compound, case, functional, remark, result
a-SiO2 (4.1 OH/nm²), "reaction CoCp(CO)2 → Co(C5H5)(CO)* + CO (CoCp(CO)2 = dicarbonyl(cyclopentadienyl)cobalt) at a full inhibitor layer of bis(dimethylamino)dimethylsilane (bound by SiMe2(NMe2)2 + H* → SiC4H12N* + C2H7N; 2.1 per nm²), supercell area of 1.45 nm²", optB88-vdW//r2SCAN+rVV10, not checked against measurements; its electronic state is in doubt; one patch of a glass that a learned potential made; the slab has a lower form, "energy of the transition state with respect to the separated reactants 1.39 eV; transition-state energy relative to the adsorbed state 2.24 eV; increase in TS energy caused by the inhibitor, relative to the uninhibited surface, each at its best site 0.22 eV"
bare cubic-phase TaN(100) with a distortion, "(benzene)(1,3-cyclohexadiene)ruthenium adsorbed, surface cell area 1.54 nm², p = 10 Pa", transition-state theory on rev-vdW-DF2//r2SCAN+rVV10, not checked against measurements; a structure isn't fully relaxed; crowded by its periodic images; its electronic state is in doubt; the adsorbed molecule has a nearly broken bond; the ideal slab's distortion is peculiar to this cell, "log10 of the equilibrium fractional coverage of the molecular (non-dissociated) precursor state at 250 °C, ignoring its reactions 0.0"
bare TiN(100), "H2 adsorbed on a full inhibitor layer of 1,3-dimethylimidazol-2-ylidene (bound by IMe → C5H7N2* + ½ H2; 3.4 per nm²), 1.78 nm² cell", optB88-vdW//r2SCAN+rVV10, r2SCAN+rVV10 missed its lab check on layers' densities and losses, molecular ΔE_ads (negative for binding) -0.10 eV
clean Cu(111) surface, "Co(CO)3(NO) adsorbed on a full inhibitor layer of aniline (bound by aniline → C6H6N* + ½ H2; 5.4 per nm²), supercell area of 1.48 nm²", rev-vdW-DF2//r2SCAN+rVV10, not checked against measurements, molecular ΔE_ads (negative for binding) -0.25 eV
a-Al2O3 (7.2 OH/nm²), "H2 adsorbed on a full inhibitor layer of butyl(dimethylamino)dimethylsilane (bound by SiMe2(nBu)(NMe2) + H* → SiC6H15* + C2H7N; 2.7 per nm²), surface cell area 1.11 nm², p = 10 Pa", transition-state theory on HSE06-D3(BJ)//r2SCAN+rVV10, r2SCAN+rVV10 missed its lab check on layers' densities and losses; one patch of a glass that a learned potential made; the slab has a lower form, "log10 of the equilibrium fractional coverage of the molecular (non-dissociated) precursor state at 250 °C, ignoring its reactions -9.2"
clean W(110) surface, "reaction Mo(NtBu)2(NMe2)2 → Mo(NtBu)2(NMe2)* + NMe2* (Mo(NtBu)2(NMe2)2 = bis(tert-butylimido)bis(dimethylamido)molybdenum) at a full inhibitor layer of aniline (bound by aniline → C6H6N* + ½ H2; 2.7 per nm²), less one molecule per cell,, supercell area of 1.48 nm²", r2SCAN+rVV10, not checked against measurements; an unconfirmed saddle, "energy of the transition state with respect to the separated reactants -0.17 eV; transition-state energy relative to the adsorbed state 1.08 eV; increase in TS energy caused by the inhibitor, relative to the uninhibited surface, each at its best site 5.27 eV"
a-HfO2 (6.7 OH/nm²), "reaction [C6H6N]* + GaMe3 → Me* + [C6H6N]GaMe2 (GaMe3 = trimethylgallium) at a full inhibitor layer of aniline (bound by aniline + OH* → C6H6N* + H2O; 4.2 per nm²), less one molecule per cell,, supercell area of 1.19 nm²", optB88-vdW//r2SCAN+rVV10, not checked against measurements; one patch of a glass that a learned potential made, reaction energy from the separated reactants to the separated products 1.04 eV
bare Ru(0001), "reaction [C2H3O2]* + Ru(acac)3 → acac* + [C2H3O2]Ru(acac)2* (Ru(acac)3 = tris(acetylacetonato)ruthenium) at a full inhibitor layer of acetic acid (bound by AcOH → C2H3O2* + ½ H2; 7.6 per nm²), less one molecule per cell,, 1.57 nm² cell, gas at 10 Pa", transition-state theory on optB88-vdW//r2SCAN+rVV10, "not checked against measurements; from a constrained structure, not a true saddle; its electronic state is in doubt; with estimated vibrations", log10[k(250 °C)/s⁻¹] for the adsorbed precursor state reacting -46.3
"wurtzite CoO(0001) with 5.7 bridging OH per nm² (a model of cobalt's native oxide), carrying the product of RuCp2 → C10H9Ru* + H* (by C-H scission, and then H2O leaves to the gas, taking the surface's OH with it)", "H2 adsorbed, 1.40 nm² cell", r2SCAN+rVV10, the precursor's own reaction is doubtful, dipole moment change per cell upon adsorption (positive end outward = positive) 0.00 e Å; shift in the adsorption energy due to zero-point vibrations 0.06 eV; entropy of adsorption in the harmonic approximation at 250 °C and 1 bar -78 J/(mol K)
"Si(100)-(2×1), with one OH and one H on each dimer, and every OH on the same side of the row", "reaction Si-H* + MoCl5 → Si-Cl* + MoHCl4 at a full inhibitor layer of (dimethylamino)trimethylsilane (bound by SiMe3(NMe2) + H* → SiC3H9* + C2H7N; 3.4 per nm²), less one molecule per cell,, 1.18 nm² cell", optB88-vdW//r2SCAN+rVV10, not checked against measurements; an electron may have moved between the precursor and the surface; an unconfirmed saddle, transition-state energy relative to the adsorbed state 1.54 eV
(2×1)-reconstructed Si0.5Ge0.5(100) with each dimer atom capped by one H, "reaction Si-H* + RuO4 → Si-(RuO4·H)*, surface cell area 1.22 nm², p = 10 Pa", transition-state theory on rev-vdW-DF2//r2SCAN+rVV10, "this method missed its lab check on sticking probabilities; a lower, reacted state exists; one random arrangement of the alloy", "log10(net TOF / s⁻¹) at 150 °C, without competing reactions 4.2; log10(net TOF / s⁻¹) at 250 °C, without competing reactions 3.9; log10(net TOF / s⁻¹) at 350 °C, without competing reactions 3.7; log10(net TOF / s⁻¹) at 450 °C, without competing reactions 3.4"
bare Co(0001), "reaction MoCl5 → MoCl4* + Cl* at a full inhibitor layer of butylphosphonic acid (bound by BuPO3H2 → PC4H10O3* + ½ H2; 5.4 per nm²), 1.47 nm² cell, gas at 10 Pa", transition-state theory on optB88-vdW//r2SCAN+rVV10, "not checked against measurements; a surface atom is drawn up, over an unknown barrier; an upper limit; from a constrained structure, not a true saddle; the adsorbed precursor is ionized, so this holds only at about one per cell; the final products' energy is unknown; the true top may be higher; with estimated vibrations", "log10(net TOF / s⁻¹) at 250 °C, without competing reactions -34.5; log10(net TOF / s⁻¹) at 400 °C, without competing reactions -27.0; log10(net TOF / s⁻¹) at 550 °C, without competing reactions -22.2"
a-MoO3 surface (4.1 OH nm⁻²) representing the native oxide of molybdenum, "reaction Ru(EtCp)(dmpd) → RuC14H20* (in which its Ru-C bond parts; Ru(EtCp)(dmpd) = (2,4-dimethylpentadienyl)(ethylcyclopentadienyl)ruthenium), surface cell area 1.46 nm², p = 10 Pa", transition-state theory on HSE06-D3(BJ)//r2SCAN+rVV10, "r2SCAN+rVV10 missed its lab check on sticking probabilities; a spin crossing wasn't calculated; an approximate top, which may be no true saddle; its electronic state is in doubt; one patch of a glass that a learned potential made; the path was followed in a higher electronic state; with estimated vibrations", "log kb (base 10, backward reaction, s⁻¹) at 250 °C 3.0"
clean Mo(110) surface, "MoO2Cl2 adsorbed on a full inhibitor layer of hexanethiol (bound by HexSH → C6H13S* + ½ H2; 5.9 per nm²), less one molecule per cell,, supercell area of 1.54 nm²", transition-state theory on optB88-vdW//r2SCAN+rVV10, "not checked against measurements; it binds more strongly between the inhibitors; the adsorbed precursor is ionized, so this holds only at about one per cell; the reference layer relaxed to a lower form; with estimated vibrations", kB T² d ln k_des/dT for molecular desorption at 400 °C 0.74 eV; log10 of the first-order rate constant for molecular desorption in s⁻¹ at 250 °C 9.3; log10 of the first-order rate constant for molecular desorption in s⁻¹ at 400 °C 10.9; log10 of the first-order rate constant for molecular desorption in s⁻¹ at 550 °C 11.9
"β-Si3N4(0001) with 6.0 OH and 6.0 NH per nm², carrying the product of O-H* + Ru(dmpd)2 → O-Ru(dmpd)* + Hdmpd", "reaction Ru(dmpd)* + H2 → RuH(dmpd)* + H* (with that H on an atom that held the fragment), surface cell area 1.50 nm², p = 10 Pa", transition-state theory on r2SCAN+rVV10, not checked against measurements; the precursor's own reaction is doubtful; the slab has a lower form, log10 of the pre-exponential factor for the reaction from the adsorbed state in s⁻¹ at 250 °C 14.7; log10[k(250 °C)/s⁻¹] for the adsorbed precursor state reacting 7.4
"disordered RuO2 layer on Ru(0001), with 3.8 OH per nm² (a model of ruthenium's native oxide), carrying the product of O-H* + Mo(NMe2)4 → O-Mo(NMe2)3* + HNMe2", "reaction Mo(NMe2)3* + H2 → MoH(NMe2)2* + HNMe2, 1.57 nm² cell", RPBE//r2SCAN+rVV10, not checked against measurements; its electronic state is in doubt; one patch of a glass that a learned potential made; the precursor's own reaction is doubtful, transition-state energy relative to the adsorbed state 2.08 eV; energy of the transition state with respect to the separated reactants 2.05 eV; reaction energy from the separated reactants to the adsorbed products 0.33 eV; reaction energy from the separated reactants to the separated products 0.12 eV; ΔE_des (gaseous product) -0.21 eV
OH-terminated wurtzite ZnO(0001) with a bridging hydroxyl density of 5.6 nm⁻², "reaction [C4H9S]* + Hf(NMe2)4 → NMe2* + [C4H9S]Hf(NMe2)3 (Hf(NMe2)4 = tetrakis(dimethylamido)hafnium) at a full inhibitor layer of butanethiol (bound by BuSH + OH* → C4H9S* + H2O; 5.5 per nm²), surface cell area 1.44 nm², p = 10 Pa", transition-state theory on r2SCAN+rVV10, "not checked against measurements; from a constrained structure, not a true saddle; the polar slab has an unscreened field; with estimated vibrations", Arrhenius activation energy for reaction from the adsorbed state (250 °C) 6.51 eV; log10 of the pre-exponential factor for the reaction from the adsorbed state in s⁻¹ at 250 °C 7.7; log10[k(250 °C)/s⁻¹] for the adsorbed precursor state reacting -55.1; log10 of the probability of reaction per gas-surface collision at 250 °C -69.8
a-Ta2O5 (4.7 OH/nm²), "reaction O-H* + Ru(cymene)(chd) → O-Ru(chd)(cymene·H)* (Ru(cymene)(chd) = (1,3-cyclohexadiene)(p-cymene)ruthenium), surface cell area 1.27 nm², p = 10 Pa", transition-state theory on ωB97M-V//r2SCAN+rVV10, "r2SCAN+rVV10 missed its lab check on sticking probabilities; a lower path may exist; one patch of a glass that a learned potential made; the product can fall back, so it assumes a further step that takes 1 s; the slab has a lower form; with estimated vibrations", "log10(net TOF / s⁻¹) at 150 °C, without competing reactions -16.8; log10(net TOF / s⁻¹) at 250 °C, without competing reactions -14.5; log10(net TOF / s⁻¹) at 350 °C, without competing reactions -14.8; log10(net TOF / s⁻¹) at 450 °C, without competing reactions -15.1"
"hydroxylated hexagonal La2O3(0001), with 10.0 OH per nm²", "reaction O-H* + HfCl4 → O-HfCl3* + HCl at a full inhibitor layer of aniline (bound by aniline + OH* → C6H6N* + H2O; 3.3 per nm²), 1.20 nm² cell", ωB97M-V//r2SCAN+rVV10, "not checked against measurements; the slab has a lower form; the surface has many forms, and lower ones may exist", reaction energy from the separated reactants to the separated products 0.92 eV